First-principles data

Formula & Space group & Method & Result \\
\hline
ScHfCuZn & P4mm & r²SCAN & mean Bader charge (Sc) 1.48 e; mean Bader charge (Hf) 1.23 e; mean Bader charge (Cu) -1.43 e; mean Bader charge (Zn) -1.28 e \\
Ca2La3N4 & C2/m & r²SCAN & mean Bader charge (Ca) 1.36 e; mean Bader charge (La) 1.59 e; mean Bader charge (N) -1.87 e \\
FrIn(SO4)2 & C2/m & r²SCAN & mean Bader charge (Fr) 0.95 e; mean Bader charge (In) 2.17 e; mean Bader charge (S) 4.10 e; mean Bader charge (O) -1.41 e \\
AuIn$_2$Te$_4$ & P3m1, trigonal & r2SCAN+rVV10 & mean Bader charge (Au) -0.26 e; mean Bader charge (In) 0.84 e; mean Bader charge (Te) -0.35 e \\
HgVO3 & P-1 & r2SCAN+rVV10 & mean Bader charge (Hg) 0.66 e; mean Bader charge (V) 2.29 e; mean Bader charge (O) -0.98 e \\
K$_2$NpSnBr$_8$ & P2/m, monoclinic & r2SCAN+U & mean Bader charge (K) 0.86 e; mean Bader charge (Np) 2.18 e; mean Bader charge (Sn) 1.24 e; mean Bader charge (Br) -0.64 e \\
La$_{11}$Co$_4$Ge$_6$ & C2/m, monoclinic & r²SCAN & mean Bader charge (La) 1.24 e; mean Bader charge (Co) -0.79 e; mean Bader charge (Ge) -1.74 e \\
NbFeIrAl & F-43m & r²SCAN & mean Bader charge (Nb) 1.27 e; mean Bader charge (Fe) -0.38 e; mean Bader charge (Ir) -2.70 e; mean Bader charge (Al) 1.81 e \\
Ba7SrCu7CoO24 & R3m & r²SCAN & mean Bader charge (Ba) 1.59 e; mean Bader charge (Sr) 1.65 e; mean Bader charge (Cu) 1.38 e; mean Bader charge (Co) 1.75 e; mean Bader charge (O) -1.01 e \\
Ba5Ir2O9 & P321 & r²SCAN & mean Bader charge (Ba) 1.55 e; mean Bader charge (Ir) 1.57 e; mean Bader charge (O) -1.21 e \\
Li$_4$Co$_3$OF$_{11}$ & P1, triclinic & r2SCAN+U & mean Bader charge (Li) 0.92 e; mean Bader charge (Co) 1.94 e; mean Bader charge (O) -1.03 e; mean Bader charge (F) -0.77 e \\
Ta$_5$Pt$_3$ & Cmmm, orthorhombic & r²SCAN & mean Bader charge (Ta) 0.88 e; mean Bader charge (Pt) -1.47 e \\